Computed values

Ta$_3$Nb$_3$CN$_2$ (P3m1) was studied in r2SCAN+SOC, where its N(E) within ~0.2 eV of E$_F$ equals 0.400 states/eV per atom. Zr$_2$CoNi (P2$_1$/m) (at a pressure of 4 GPa) was studied in HISS, where its average volume per atom equals 15.6 Å^3/atom.